{"compound": "lithiated spinel LiCoO2", "method": "PBE", "magnetic moment per atom [μ_B/atom]": 0.00}
{"compound": "Ge4 Rh4 U3", "space_group": "#71", "method": "PBEsol", "ρ_calc [g cm⁻³]": 12.32, "total density of states (TDOS) at EF [per eV per atom]": 1.27}
{"compound": "Hf2V3Ru", "space_group": "P63/mmc", "method": "r²SCAN", "magnetic moment per atom [μ_B/atom]": 0.00}
{"compound": "Li2RhIn", "space_group": "Pmmm", "method": "r²SCAN+rVV10", "magnetic moment per atom [μ_B/atom]": 0.00}
{"compound": "Cs1 Mn1 O3 Tl1", "space_group": "#11", "method": "r²SCAN+U", "largest local moment [Bohr magnetons]": 2.57, "spontaneous magnetization [T]": 0.00, "E(lowest non-FM order) − E(FM) [meV per magnetic atom]": -78}
{"compound": "KMnF4", "space_group": "Fdd2", "method": "r²SCAN", "largest local moment [Bohr magnetons]": 3.19, "spontaneous magnetization [T]": 0.55, "E(lowest non-FM order) − E(FM) [meV per magnetic atom]": 7, "lab value": "KMnF4 (phase not stated): ordered moment 3.06 μB (for Mn, 1.6 K, neutron powder diffraction)"}
{"compound": "Li1 Rh2 Y1", "space_group": "#225", "method": "PBE", "magnetic moment per atom [μ_B/atom]": 0.00}
{"compound": "MgIr5Al2B2", "space_group": "Cmmm", "method": "r²SCAN", "ρ_calc [g cm⁻³]": 13.41, "energy above the convex hull of competing phases [meV per atom]": 86, "E_coh per atom [eV atom⁻¹]": 6.30, "total density of states (TDOS) at EF [per eV per atom]": 0.18}
{"compound": "Cu1 I1 Mn1 S1", "space_group": "#24", "method": "a study of an altermagnet's splitting in HSE06 (with r²SCAN's k-mesh correction)", "remark": "from a coarse k-mesh", "average altermagnetic spin splitting (HSE06) [eV]": 0.072}
{"compound": "Ag1 F6 K2 Tl1", "space_group": "#225", "method": "r²SCAN", "magnetic moment per atom [μ_B/atom]": 0.00}
{"compound": "TlNiF5", "space_group": "C2/c", "method": "r²SCAN+U", "formation energy per atom [eV atom⁻¹]": -2.07}
{"compound": "O13 Rb3 U4", "space_group": "#63", "method": "r²SCAN+U", "largest local moment [Bohr magnetons]": 0.90, "spontaneous magnetization [T]": 0.04, "E(lowest non-FM order) − E(FM) [meV per magnetic atom]": 413}